{"formula": "Rh₃CuGa₄", "sg": "C2/m", "case": "cobalt dopant on a rhodium site (CoRh) (12-fold site), sublattice concentration 1/12", "xc": "HSE12s", "near-Fermi-level density of states (DOS, window half-width ≈ 0.4 eV) [states/eV per atom]": 0.196}
{"formula": "CrPd2Au", "sg": "P4/mmm", "xc": "r²SCAN+rVV10", "near-Fermi-level density of states (DOS, window half-width ≈ 0.4 eV) [states/eV per atom]": 0.860, "near-E_F spin polarization [%]": 58.53, "maximum spin magnetic moment on a single atom [μ_B]": 3.630}